{"compound": "4H-SiC", "space_group": "P63mc", "system": "Sc on Si's site next to Si on C's site, 4H polytype, charge 0, spin 1/2, on the quasi-cubic site of C and the quasi-cubic site of Si, about C3v symmetry", "method": "r2SCAN on HSE06 geometries", "total spin-up minus spin-down population of the C atoms [electrons]": 0.25, "total spin-up minus spin-down population of the Sc atoms [electrons]": 0.17, "total spin-up minus spin-down population of the Si atoms [electrons]": 0.58}